Computed values

crystal  space group  case  functional  result
orthorhombic LuHf2In5  Cmmm  -  r2SCAN meta-GGA  density of states within about 0.4 eV of the Fermi level 0.565 states/eV per atom; energy of mixing from Lu3In5 and Hf3In5 in the Cmmm structure 66.73 meV/atom
CuO  P42/mmc  Au substituting for Cu, 1 in 16  HSE06 hybrid DFT  density of states within about 0.4 eV of the Fermi level 0.382 states/eV per atom
tetragonal Y2TiInN  P4/mmm  vanadium substitutional on Ti, V doping level: 25%  PBEsol+SOC  density of states within about 0.4 eV of the Fermi level 0.657 states/eV per atom; net spin moment of the cell 5.475 μB; largest spin moment on one atom 1.814 μB; largest orbital moment on one atom, in size 0.036 μB
LaRhAgGa2  Cmme  Au substituting for Ag, 1 in 6  OFR2  density of states within about 0.4 eV of the Fermi level 0.532 states/eV per atom